First-principles data

formula & space group & system & method & calculated energy gap [eV] \\
\hline
monoclinic Si$_5$S$_6$ & C2/m & -0.8% uniaxial strain along [100] & hybrid DFT (HSE06) & 0.00 \\